DFT results

Calculations on single W atom on freestanding 1T-PtSe$_{2}$ monolayer with two Se vacancies at nearest sites on opposite faces (at its energetically most favourable site) with r2SCAN+rVV10 (remark: a lower state that displaces an atom of the sheet isn't counted) yield a vertical distance from the sheet midplane of 0.46 angstrom, a Bader charge on the W atom of 1.36 e, a W magnetic moment (Hirshfeld) of 0.59 μ_B, a total magnetization of 0.0 μ_B, a minimum W–Pt distance of 2.38 angstrom and a minimum W–Se distance of 2.42 angstrom. Calculations on a single Br atom interacting with a perfect free-standing monolayer of 1H-MoS$_{2}$ (where the atom lands) with r2SCAN+rVV10 yield a distance d from the membrane midplane of 4.10 angstrom, a Br Bader charge of -0.24 e, a magnetic moment in the PAW sphere of Br of 0.41 μ_B, a distance from the guest Br to the nearest S atom in the sheet of 2.59 angstrom, a largest shift in position of a sheet atom of 0.05 angstrom and a total spin moment M$_{s}$ of 1 μ_B. Calculations on one F atom on free-standing monolayer 1H-WS$_{2}$ with a double S vacancy spanning both faces at minimum separation (where the atom lands) with r2SCAN+rVV10 yield a distance d from the membrane midplane of 1.37 angstrom, a F Bader charge of -0.71 e, a magnetic moment in the PAW sphere of F of 0.00 μ_B, a distance from the guest F to the nearest W atom in the sheet of 2.19 angstrom, a largest shift in position of a sheet atom of 0.15 angstrom and a total spin moment M$_{s}$ of 1 μ_B. Calculations on one Au atom on free-standing monolayer 1H-MoS2 with two S vacancies, one in each face and as close as they can be, at 6% biaxial tension (where it lands) with r2SCAN+rVV10 (remark: this method missed its lab check) yield a vertical distance from the sheet midplane of 1.72 angstrom. With r2SCAN+rVV10, we obtain for single Sc atom on free-standing ML 1H-MoSe$_{2}$ with a pair of nearest-neighbour vacant Se columns (TS for passing through the sheet) a vertical distance from the sheet midplane of 0.65 angstrom, a Bader charge on the Sc atom of 1.47 e, a Sc magnetic moment (Hirshfeld) of 0.22 μ_B, a total magnetization of 1 μ_B, a minimum Sc–Mo distance of 2.53 angstrom and a minimum Sc–Se distance of 2.59 angstrom. With rev-vdW-DF2, we obtain for single Cs atom on free-standing ML 1H-NbS$_{2}$ with one empty S column (as adsorbed) (remark: the same calculation in r2SCAN+rVV10 missed its lab check) a vertical distance from the sheet midplane of 3.66 angstrom. Calculations on a lone chromium (Cr) atom on free-standing pristine monolayer h-BN, lattice stretched 2% in both in-plane directions (as adsorbed) with r2SCAN+rVV10 (remark: this method missed its lab check) yield a vertical distance from the sheet midplane of 2.57 angstrom. With r2SCAN+rVV10, we obtain for single Nb atom on free-standing ML 1H-MoTe$_{2}$ with one empty Te column (TS for passing through the sheet) a vertical distance from the sheet midplane of 1.50 angstrom, a Bader charge on the Nb atom of 0.85 e, a Nb magnetic moment (Hirshfeld) of 0.02 μ_B, a total magnetization of 1 μ_B, a minimum Nb–Mo distance of 2.44 angstrom and a minimum Nb–Te distance of 2.76 angstrom. Calculations on a lone tantalum (Ta) atom on free-standing pristine monolayer h-BN, lattice stretched 4% in both in-plane directions (TS for passing through the sheet) with r2SCAN+rVV10 yield a vertical distance from the sheet midplane of 0.64 angstrom, a Bader charge on the Ta atom of 1.57 e, a Ta magnetic moment (Hirshfeld) of 0.89 μ_B, a total magnetization of 1 μ_B, a minimum Ta–N distance of 1.97 angstrom and a minimum Ta–B distance of 2.05 angstrom. With r2SCAN+rVV10, we obtain for one Y atom on substrate-free monolayer 1H-MoSe$_{2}$ with a Mo-centred vacancy complex that includes all six Se neighbours, three from each face (at its energetically most favourable site) a vertical distance from the sheet midplane of 0.00 angstrom, a Bader charge on the Y atom of 1.80 e, an Y magnetic moment (Hirshfeld) of 0.01 μ_B, a total magnetization of 1 μ_B and a minimum Y–Mo distance of 3.29 angstrom.